DFT results

ScLiSTe (Pmm2, #25) by PET-OMAD-S (machine-learned potential) → modulus of rigidity (Hill average) 32.96 GPa, Young's modulus (Voigt–Reuss–Hill average) 81.96 GPa, Hill-averaged Poisson ratio 0.243, speed of sound (longitudinal, polycrystalline) 4.899 km s⁻¹, transverse sound velocity vt of the polycrystalline aggregate 2.854 km s⁻¹, θD^el 337.9 K
ZrNb₃Si₂Ge₂ (Pmm2, #25), -0.8% (001) biaxial strain by DFT (PBEsol) → DOS within ~0.2 eV of EF 0.547 states/eV per atom, average in-plane stress (σxx + σyy)/2 (tensile > 0) -2.799 GPa